With r2SCAN, we obtain for the Ag_Cu-O_i pair in Cu (space group Fm-3m) (cell with 108 lattice sites, defect–defect distance 2.26 Å, 4 bridging host atoms, O 5-fold coordinated to Cu) a relaxation volume difference ΔΩ<sub>rel</sub> (pair minus sum of isolated defects) of 0.4 Å^3, a max. displacement of a matrix atom of 0.35 Å, a Bader charge on Ag of -0.03 e, a nearest Ag–Cu separation of 2.52 Å, a displacement of Ag from the ideal lattice site of 0.20 Å and a Bader charge on O of -1.12 e. Calculations on antipolar orthorhombic (Pbca) ZrO<sub>2</sub> co-doped with 12.5 cat.% Y and 12.5 cat.% Ta (stress-free, Zr<sub>24</sub>Y<sub>4</sub>Ta<sub>4</sub>O<sub>64</sub> SQS supercell, one configuration) with r2SCAN+rVV10 (remark: not checked against measurements) yield a shortest axis of the pseudocubic unit cell of 5.046 Å, a b<sub>pc</sub> (a<sub>pc</sub> ≤ b<sub>pc</sub> ≤ c<sub>pc</sub>) of 5.099 Å and a longest pseudocubic lattice constant of 5.261 Å. With HSE06, we obtain for hydrogen in an interstitial position in α-quartz SiO<sub>2</sub> (space group P3<sub>2</sub>21) (total magnetic moment 0 μB for q = +1 and 1 μB for q = 0) (remark: one charge is never the lowest (negative U)) a trap level E<sub>t</sub> − E<sub>v</sub> (+/0) of 5.58 eV and a trap depth E<sub>c</sub> − E<sub>t</sub> (+/0) of 2.24 eV. Calculations on a free pair of neutral lithium and copper atoms (lowest state identified, negative values mean the copper end is negative) with scalar-relativistic r2SCAN yield a dipole moment μ at an interatomic distance of 0.3 Å of -0.38 D, a dipole moment μ at an interatomic distance of 0.35 Å of -0.54 D, a dipole moment μ at an interatomic distance of 0.4 Å of -0.71 D, a dipole moment μ at an interatomic distance of 0.45 Å of -0.91 D, a dipole moment μ at an interatomic distance of 0.5 Å of -1.14 D and a dipole moment μ at an interatomic distance of 0.6 Å of -4.99 D. With r2SCAN+rVV10//rev-vdW-DF2, we obtain for WCl<sub>6</sub>(ads) → WCl<sub>5</sub>(ads) + Cl(ads) on the W(110) surface (remark: the same calculation in rev-vdW-DF2 missed its lab check; it probably has a faster way to split) an intrinsic activation energy of the surface step, from the adsorbed reactant of 0.13 eV and a TS energy vs. gas-phase reactant of -3.67 eV. With CCSD(T)//ωB97X-D3(BJ), we obtain for dissociative electron ionisation of an isolated NbO(NH<sub>2</sub>) molecule giving neutral Nb(NH<sub>2</sub>), O⁺ and 2 outgoing electrons (remark: not checked against measurements; a large triples correction) a thermochemical reaction threshold ΔE(0 K) of 20.96 eV. Calculations on Ge on In's site beside a vacancy of Se in free-standing monolayer InSe with rev-vdW-DF2 (remark: not checked against measurements) yield a complex binding energy for neutral defects (positive = bound) of 0.45 eV. Calculations on the non-dissociated screw dislocation in Ge (space group Fd-3m) (Burgers vector 1/2⟨110⟩, line along ⟨110⟩, core structure: shuffle set, in the middle of a six-membered ring, dipole array with cores 19 Å apart) with dielectric-dependent r2SCAN hybrid on r2SCAN geometries (remark: the same calculation in HSE06 missed its lab check; the cell has little or no gap, so it may not be converged; an electronic state is unsure) yield an E<sub>HOMO</sub> − E<sub>VBM</sub>(bulk), with bulk E<sub>g</sub> = 0.59 eV of 0.10 eV and an E<sub>LUMO</sub> − E<sub>VBM</sub>(bulk) (bulk E<sub>g</sub> = 0.59 eV) of 0.25 eV.